Simulation summary

Formula	Space group	Method	Magnetization M [Bohr magnetons per atom]
tetragonal Cd2 S1 Se1	P-4m2	DFT (PBEsol)	0.0